First-principles data

Within r2SCAN+rVV10, a free-standing (111) film of 5 cation layers cut from monoclinic (P21/c) Hf0.5Zr0.5O2 (Hf and Zr in alternate planes, with 3 NH3 taken up on each face per 49 Å² cell) (remark: not checked against measurements) is found to have a surface stress component perpendicular to the 7.29 Å axis (positive in tension) of 0.20 N/m and a magnitude of the shear component of the surface stress along the 7.29 Å axis of 0.62 N/m.